Simulation summary

PBEsol predicts that the [0001] step on the (10-10) surface of Co (cobalt) (P63/mmc) (one-layer step derived from non-reconstructed vicinal (3-1-20), 6.1 Å terraces capped by a narrowly spaced plane pair, energetically preferred edge termination at the PBEsol level, its lowest-coordination site being Co with 7 nearest neighbors) (remark: the same calculation in r2SCAN+rVV10 missed its lab check) has a step formation energy per period of 641 meV and a step formation energy per length of 161.8 meV/Å.